Calculated properties

* silanol-terminated SiO₂ (α-cristobalite, (101) face) with 4.9 single ≡Si–OH sites per nm², Si atom (in C4H12NOSi; bonded to H, O and N, and to O of the surface) of the adsorbed product of the step O-SiH2(NHtBu)* + OH → O-SiH(NHtBu)(OH)* + H (earlier: SiH2(NHtBu)2 binds at O-H and loses NHtBu as tBuNH2), coverage 0.61 per nm²: r2SCAN on r2SCAN+rVV10 geometries (remark: the product may have lower forms) ground-state Bader charge of Si 3.04 e, Si Bader charge (core-hole state, incl. hole charge) 2.94 e, core-hole-induced increase in the adsorbate's Bader electron count (overestimates CT) 0.24